Q: What does r2SCAN+U give for V2(PO4)3 (R-3)?
A: The volumetric mass density is 2.98 g/cm^3 and the energy relative to the most stable decomposition products is 29 meV/atom.